RPBE//r²SCAN+rVV10 predicts that the reaction N-H* + PO(OMe)3 → N-PO(OMe)2* + MeOH (first ligand exchange) on β-Si3N4(0001) terminated with 6.0 NH2 and 6.0 NH groups per nm² (1.50 nm² cell) (remark: r2SCAN+rVV10 missed its lab check on barriers) has an activation energy from the adsorbed state of 2.27 eV, a saddle-point energy relative to the reactant asymptote of 2.41 eV, a reverse barrier from the adsorbed products of 2.11 eV and an overall energy barrier including desorption (largest rise from any state to a subsequent one) of 2.41 eV.